DFT results

*Mo(NH3)(PF3) → *Mo(PF3) + *NH3 on β-Mo2N(001) (Mo/N-terminated) by RPBE//rev-vdW-DF2 (remark: this method puts whole depositions too far uphill; the program warned about an electronic state) => ΔEr (each adsorbed species calculated separately) -0.03 eV
TiN(100) (clean surface), reaction HfCpCl3 → C5H4Cl3Hf* + H* (by C-H scission, with the H going to the surface's N; HfCpCl3 = trichloro(cyclopentadienyl)hafnium), surface cell area 1.16 nm² by RPBE//r²SCAN+rVV10 (remark: not checked against measurements) => ΔE, separated reactants → adsorbed products 0.96 eV